crystal; space group; functional; result
orthorhombic Ba5NiBi2; Pnnm; r2SCAN+rVV10; "largest local moment 0.09 μB; magnetization 0.00 T; absolute spin polarisation at the Fermi level 0.00 %"
monoclinic Na3Cu26; P21/m; r2SCAN+rVV10; V/N 13.6 Å3/atom
orthorhombic Cs2Pt4Ge3Si; Pnma; r2SCAN meta-GGA; theoretical band gap 0.00 eV
orthorhombic ordered BeTe0.5Se0.5; Pmc21; HSE06 hybrid DFT; theoretical Eg^dir 3.10 eV